Computed values

An N atom (bonded to 1 H at 1.03 Å and 3 Si at 1.81 to 2.06 Å; 4.8 Å from the defect's centre; 3.2 Å into the amorphous Si3N4 from the interface) at an N vacancy (charge +1; 5.8 Å into the amorphous Si3N4 from the interface) in a stack of SiO2/Si3N4 was studied in HSE06 ΔSCF (remark: atoms' shifts narrowly missed their lab check; one small model of the interface; atoms move off their sites), where its N 1s core-level shift (CLS) referenced to the same atom in the defect-free cell equals 2.16 eV.
Within PBEsol ΔSCF on r²SCAN geometries, a pair made of a substitutional N impurity and interstitial H in Ge (at the measured lattice, charge 0, atom: N with 1 H at 1.06 Å and 3 Ge at 2.08 Å, part of the defect) (remark: such values missed their lab check; one k-point can split like atoms by about 0.3 eV; less sure, as charge may have moved towards the hole) is found to have a N 1s binding energy minus that of nitrogen substituting for germanium in charge state -1 of 1.12 eV.